Simulation summary

compound, space group, case, theory, remark, "relaxed ΔW_sep per F atom (bulk-to-surface E_seg, negative if embrittling) [eV]", relative shift of the relaxed separation work from the pure-crystal value [%], relaxed W_sep (total for the two surfaces) [J m-2]
Cu (copper), "Fm-3m, cubic", "(100) cleavage through a layer of interstitial F, Γ_F = 3.92 nm⁻² (1 per 4 primitive 2D cells), cell charge q = 0, cleaved between atomic planes spaced by 1.79 Å", r²SCAN, not checked against measurements, -3.42, -61.7, 1.334